DFT results

crystal  symmetry  case  functional  remark  surface energy per unit area [J/m2]
CuAlSnS4  P4_122, no. 91  (0 0 1) surface plane  r2SCAN meta-GGA  may be polar  0.57
ScZrMnCo3  R3m, no. 160  (11-20) surface plane  r2SCAN meta-GGA  -  2.24
Ti3Al7  C2/m, no. 12  (3 1 0) surface plane  r2SCAN meta-GGA  -  1.75
Hf3FeSi3  C2/m  (10-1) surface  r2SCAN meta-GGA  -  2.23
Ni2TiO4 (nickel orthotitanate)  Fd-3m, no. 227  (1 1 0) surface plane  r2SCAN+U  -  1.69
CaB2C2  I4/mcm, no. 140  (0 0 1) surface plane  r2SCAN+rVV10  may be polar  2.05
mitrofanovite Pt3Te4  -  (0001) surface plane  r2SCAN+rVV10  -  0.32
LaAl2Si2  P-3m1, no. 164  (10-11) surface plane  r2SCAN meta-GGA  -  0.79